rock-salt MgS (Fm-3m, No. 225) by AMSET without the carriers' screening of phonons (r²SCAN's bands fitted to HSE06's, with spin-orbit coupling) => n-type carrier mobility at 600 K computed with AMSET 23 cm2/V·s, maximum n-type power factor at 600 K (AMSET) 6.8 μW/(cm K²), AMSET thermopower at n = 10¹⁹ cm⁻³ and T = 600 K -319 μV K⁻¹, peak n-type ZT at 600 K with an assumed lattice thermal conductivity 0.30, AMSET-calculated n-type mobility at 600 K along the axis with the second-highest mobility 23 cm2/V·s, 1/τ_POP (electrons, pure crystal, 600 K) 209.6 per ps
La5Bi4Se (Immm, No. 71) by DFT-PBEsol => atomic volume 34 Å³ per atom
Hf4ZnN2 (Cmcm) by DFT-r2SCAN => shear modulus 120 GPa, Young's modulus E 298 GPa
chalcopyrite CuAlS2 by Boltzmann equation in r²SCAN => κ_l,avg (300 K, phonon BTE, r2SCAN) 7.05 W m⁻¹ K⁻¹, r2SCAN BTE phonon thermal conductivity κ_ph in the direction of poorest heat conduction at 300 K 6.90 W m⁻¹ K⁻¹, ratio of maximum to minimum directional lattice thermal conductivity at 300 K from the Boltzmann transport equation with the r2SCAN functional 1.03, average phonon broadening relative to mode frequency at 300 K from the BTE with the r2SCAN functional 2.39 %, proportion of κ_L due to wave-like phonon tunnelling at 300 K (Boltzmann equation, r2SCAN) 1.81 %
SbAsSe3 (Pnma) by r²SCAN+rVV10 => atomic volume 26 Å³ per atom
Fe9ZnGe2 (I4/mmm, No. 139) by DFT-r2SCAN => computed E_gap 0.0 eV
Ti5Si4 (P4_12_12, No. 92) by DFT-r2SCAN => intermediate-to-maximum principal plasma frequency ratio 1, total solar absorptance of a smooth, flat surface 47 %, daylight transmittance at a film thickness of 10 nm 25 %, plasmonic FOM (−Re ε/Im ε) at 633 nm 0.00, reflectance (633 nm) 51 %, polarization contrast in reflectance at 633 nm 3 points
Sb4Te3(10-17) (R-3m, No. 166) by r²SCAN+rVV10 => E_vac − E_F 4.3 eV
ZrAg2 (I4/mmm, No. 139) by DFT-r2SCAN => magnetic moment per atom 0.0 μB per atom
Ta3Nb(1 0 0) (Fm-3m, No. 225) by r²SCAN+rVV10 => surface energy 2.9 J m-2
Mg5Ta3N8 (R-3m, No. 166), wavelength: 633, thickness: 10 by r²SCAN, for the best-conducting or the mean polarisation => lowest plasmon resonance energy (max-conductivity or avg. polarization) 1.27 eV
Ti5NbC3 (C2/m, No. 12) by r²SCAN+rVV10 => density 5.09 g/cm^3, formation energy with respect to competing phases 53 meV/atom, cohesive energy 6.77 eV/atom, density of states at the Fermi energy 0.45 per eV per atom